DFT results

Be2MgP2 (P-3m1, trigonal); HSE; formation energy -0.6 eV/atom
AuCu3-type Pd3Lu; r²SCAN; formation energy -0.9 eV/atom
IrCoB2 (P-6m2, hexagonal); r²SCAN; volume 9 Å³/atom
ordered Ta0.5Nb0.5B2 (Pmmm, orthorhombic), wavelength: 1550, thickness: 10; r²SCAN; reflectance at 1550 nm 94 %; plasmonic quality −ε1/ε2 at 1550 nm 2.72; lightness L* 87; redness a* -2; yellowness b* 3; chroma C* 3
ordered Mg0.25Cd0.75Se (P-43m, cubic), start: r²SCAN; derived from G0W0@r²SCAN; calculated mismatch between the G0W0 gap and 2.3 eV 0.14 eV
TaSmC2 (R-3m, rhombohedral); PBEsol, Reuss's bound at 300 K; Reuss bulk modulus at 300 K by PBEsol 209 GPa
MoHfAs4 (Cm, monoclinic); HSE; calculated band gap 0.0 eV
sodium hexafluoroantimonate(V) (NaSbF6) (P312, trigonal); r²SCAN; density 3.68 g/cm³; energy above competing phases -190 meV/atom; cohesive energy 3.84 eV/atom